First-principles data

rev-vdW-DF2 predicts that the reaction MoCl5* → MoCl4* + Cl* on Mo(110) precovered with 5.3 CO per nm² (1.12 nm² cell) (remark: this method missed its lab check on clean surfaces' barriers; the clean surface's value is doubtful) has a TS energy shift, covered minus clean surface, gas-referenced of 0.81 eV.

RPBE//rev-vdW-DF2 predicts that the reaction Ru(cymene)(tmm)* + O* → Ru(CH2C(CH)CH2)(cymene)* + OH* on Ru(0001) precovered with 7.5 O per nm² (1.59 nm² cell, cymene: p-cymene, tmm: trimethylenemethane) (remark: the clean surface's cell may differ in width) has a TS energy shift, covered minus clean surface, gas-referenced of 0.63 eV.

optB88-vdW//rev-vdW-DF2 gives the surface reaction Si2H6(ads) → 2 SiH3(ads) on Si-terminated tetragonal MoSi2(112) with 16.9 F per nm² coadsorbed (cell cross-section 1.24 nm^2) (remark: the same calculation in rev-vdW-DF2 missed its lab check on clean surfaces' barriers; the layer has a lower arrangement that the search missed; the surface itself rearranges; the layer rearranges into a higher form than its reference, and a lower one may exist; may include a further rebuilding of the surface; only an estimate, as no saddle converged; it binds differently on the clean surface) a TS energy shift, covered minus clean surface, gas-referenced of 3.14 eV.

rev-vdW-DF2 predicts that the reaction HCHO* → CH2* + O* on Ir(111) precovered with 1.9 (MeCp) per nm² (1.61 nm² cell) (remark: this method missed its lab check on clean surfaces' barriers; the clean surface's cell may differ in width) has a TS energy shift, covered minus clean surface, gas-referenced of 0.09 eV.

r2SCAN+rVV10//rev-vdW-DF2 gives the reaction Rh(acac)(cod)* → Rh(cyclo[CH2CH2CHCHCH2CHCHCH])(acac)* + H* on Rh(211) precovered with 1.1 acac per nm² (1.78 nm² cell, acac: acetylacetonate, cod: 1,5-cyclooctadiene) (remark: the same calculation in rev-vdW-DF2 missed its lab check on clean surfaces' barriers; the clean surface was searched harder than the layer; the slab's lower magnetic state isn't used) a TS energy shift, covered minus clean surface, gas-referenced of 0.13 eV.

optB88-vdW//rev-vdW-DF2 predicts that the surface step Ta(CH3)3Cl2* + H* → Ta(CH3)2Cl2* + CH4* on the Si-terminated TaSi2(10-12) surface carrying 13.8 preadsorbed H per nm² (cell cross-section 1.53 nm^2) (remark: the same calculation in rev-vdW-DF2 missed its lab check on clean surfaces' barriers; the surface itself rearranges; the layer rearranges into a higher form than its reference, and a lower one may exist; it binds differently on the clean surface) has a TS energy shift, covered minus clean surface, gas-referenced of 1.27 eV.

r2SCAN+rVV10//rev-vdW-DF2 gives the reaction SiHCl3* → SiHCl2* + Cl* on Si-terminated PtSi(011) (axes b < a < c) precovered with 6.3 Cl per nm² (1.58 nm² cell) (remark: the same calculation in rev-vdW-DF2 missed its lab check on clean surfaces' barriers; the barrier may be too high, as the path starts above the reactants' lowest state; the surface itself rearranges; the clean surface's value is doubtful; it binds differently on the clean surface) a TS energy shift, covered minus clean surface, gas-referenced of 2.05 eV.

RPBE//rev-vdW-DF2 gives SiH3CH3* dissociating to SiH2CH3* + H* on Ni/Si-terminated NiSi(111) at 1.9 acac/nm² (1.54 nm² cell, acac: acetylacetonate) (remark: the clean surface's cell may differ in width; it binds differently on the clean surface) a TS energy shift, covered minus clean surface, gas-referenced of 0.23 eV.

r2SCAN+rVV10//rev-vdW-DF2 gives the reaction Ru(C6H6)(chd)* → Ru(cyclo[CH2CHCHCHCHCH])(C6H6)* + H* on Al-terminated RuAl(100) precovered with 1.9 CH3CH(CH2)CH3 per nm² (1.61 nm² cell, chd: 1,3-cyclohexadiene) (remark: the same calculation in rev-vdW-DF2 missed its lab check on clean surfaces' barriers; it binds differently on the clean surface) a TS energy shift, covered minus clean surface, gas-referenced of -0.02 eV.

optB88-vdW//rev-vdW-DF2 predicts that the reaction SiH3N(CH3)2* → SiH2N(CH3)2* + H* on Co/Si-terminated CoSi(100) precovered with 13.7 Si per nm² (1.17 nm² cell) (remark: the same calculation in rev-vdW-DF2 missed its lab check on clean surfaces' barriers; it binds differently on the clean surface) has a TS energy shift, covered minus clean surface, gas-referenced of 1.77 eV.

r2SCAN+rVV10//rev-vdW-DF2 predicts that the surface step Nb(CH3)3Cl2* + Si* → Nb(CH3)3Cl* + SiCl* on the Si-terminated NbSi2(10-12) surface carrying 13.7 preadsorbed Si per nm² (cell cross-section 1.53 nm^2) (remark: the same calculation in rev-vdW-DF2 missed its lab check on clean surfaces' barriers; the layer has a lower arrangement that the search missed; the surface itself rearranges) has a TS energy shift, covered minus clean surface, gas-referenced of 1.26 eV.